Calculated properties

LiNi8Ga3O16 [C2], (001)-oriented surface | r²SCAN | E_ads of OH (r2SCAN): 0.76 eV | E_ads of OOH (r2SCAN): 3.59 eV | adsorption energy of OH relative to that of OOH at the r²SCAN level: -2.82 eV